First-principles data

Compound & Symmetry & Case & Method & Remark & Result \\
\hline
(001)-oriented NbAlO4 surface & P2/c, monoclinic & film thickness 12.2 Å & DFT-HSE06 & - & IP 7.76 eV \\
Zn2Hg2CdS5 & R3m, rhombohedral & - & PBEsol+D3(BJ) & doubtful: it includes the strain energy of another functional's geometry & formation energy per atom -0.52 eV atom⁻¹ \\
NbVCo2 & P4/mmm & (110) surface, 3.9 Å film & PET-OMat-S (machine-learned potential) & - & γ_surf 2.16 J m-2 \\
PdBaS2 & - & (110) surface slab, ~11 Å thick, outermost Ba replaced by Sr & WC & - & IP 3.69 eV \\
ZrMoS2Te2 & P3m1 & Nb substituting for Mo, 1 in 4 & r2SCAN+rVV10 & - & lattice parameter a 3.576 Å; c 13.10 Å; avg. dopant–NN distance (6 neighbors) 2.653 Å; volumetric strain based on volume per atom 0.821 % \\
MgNi2Ga & P4/mmm & (110) surface, 8.3 Å film & DFT-r2SCAN & - & average nearest-neighbor distance 2.459 Å; film thickness measured between the outermost atomic centers 6.625 Å; separation of the closest pair of atoms 2.355 Å \\
IrCo5V4Ti2 & Imm2, orthorhombic & - & DFT-r2SCAN & - & magnetic moment per atom 0.82 Bohr magnetons per atom \\
SrPd2InSn & - & (100) film, about 9 Å thick (on the ordered crystal's own axes), with Si for the outermost Sn & DFT-HSE06 & - & calculated bandgap 0.00 eV \\
ZnK3F6 & I4/m, tetragonal & Sr_K center (8-fold site), substitution level 1/9 & DFT-HSE06 & - & ΔE_sub -6.64 eV \\
Au16Fe2Ti9 & I4/mmm, tetragonal & two solute atoms near each other & DFT-PBEsol & - & average DOS within approximately ±0.4 eV of the Fermi level 0.585 states/eV per atom; spin polarisation near the Fermi level -17.20 %; total magnetization of the cell 1.126 Bohr magnetons; largest local magnetic moment (spin contribution) 1.314 Bohr magnetons; E_int of the pair (< 0 for attraction) 0.520 eV \\
reidite (ZrSiO4) & I41/a & Ga substituting for Si, 1 in 10 & DFT-r2SCAN & - & lattice parameter a 4.762 Å; c 10.54 Å; avg. dopant–NN distance (4 neighbors) 1.837 Å; volumetric strain based on volume per atom 1.048 % \\
LuLa3O6 & R-3, rhombohedral & - & DFT-HSE06 & - & calculated maximum bandgap in the neighbourhood of the Fermi energy 5.342 eV; calculated energy gap between occupied and unoccupied states 5.342 eV \\
(110)-oriented AgRuScY surface & P4mm, tetragonal & film thickness 11.7 Å & r2SCAN+rVV10 & - & average DOS within approximately ±0.2 eV of the Fermi level 0.663 states/eV per atom \\
α-PbO2-type GeO2 & - & - & DFT (LDA) & doubtful & orientationally averaged effective hole mass (harmonic average) 0.894 m_e \\
AlPdTi & P63/mmc, hexagonal & - & DFT-r2SCAN & - & lattice parameter a 4.453 Å; c 5.313 Å; mass density 6.596 g cm⁻³; average nearest-neighbor distance 2.600 Å; separation of the closest pair of atoms 2.571 Å \\
(010)-oriented CuYCaTe3 surface & P21/m, monoclinic & film thickness 6.3 Å & DFT-HSE06 & - & average nearest-neighbor distance 2.764 Å; film thickness measured between the outermost atomic centers 5.586 Å; separation of the closest pair of atoms 2.519 Å \\
In4GaAl3N8 & Cm & neutral N vacancy (site 3 of 8), 32-atom cell, from the pure elements & SevenNet-l3i5+D3(BJ) (machine-learned potential) & - & formation enthalpy 4.37 eV \\
(0001)-oriented Nb3Se4 surface & P63/m, hexagonal & film thickness 3.4 Å & PET-OMat-S (machine-learned potential) & - & γ_surf 0.54 J m-2 \\
Ga4ZnMg3 & P-1, triclinic & neutral Zn_Ga center, vs. pure elements, 32 atoms/cell & DFT-PBEsol & - & formation enthalpy 0.12 eV \\
GaAg3Y4 & R-3m, rhombohedral & neutral V_Ag center (site 1 of 2), vs. pure elements, 32 atoms/cell & MACE-MPA-0 (machine-learned potential) & - & formation enthalpy 1.47 eV \\
(110)-oriented Al4CuNi5 surface & P4/mmm, tetragonal & film thickness 8.1 Å & SOGGA & - & workfunction 4.78 eV \\
monoclinic NbInO4 & - & Re_Nb center, substitution level 1/4 & DFT-r2SCAN & - & total magnetization of the cell 2 Bohr magnetons; largest local magnetic moment (spin contribution) 1.012 Bohr magnetons \\
perovskite YGaO3 & Pnma & - & DFT-HSE06 & - & volume 10.9 Å³/atom \\
TaHf4Se10 & C2/m, monoclinic & neutral Cu_i center, 30-atom supercell & r2SCAN+D3(BJ) & doubtful: the cells may differ in a second way, such as a distortion that only some of them made, so their differences needn't come from the stated change & average DOS within approximately ±0.4 eV of the Fermi level 0.209 states/eV per atom \\